With SOGGA11, we obtain for Au substituting for Hg in HgS (P42/mnm) (1 in 16) an energy of substitution of 1.7 eV.
Calculations on Sb_Pb in α-lead dioxide (sublattice concentration 1/8) with MACE-MPA-0 (machine-learned potential) yield an energy of substitution of -2.8 eV.
With N12, we obtain for Zr_Ti (14-fold site) in C1 Si1 Ti3 (Cmcm, orthorhombic) (sublattice concentration 1/18) (remark: doubtful: it includes the strain energy of another functional's geometry) an energy of substitution of 0.3 eV.
Calculations on S_Cl in Au1 Cl1 Rb2 (R-3m, rhombohedral) (sublattice concentration 1/7) with PBEsol yield an energy of substitution of 3.4 eV.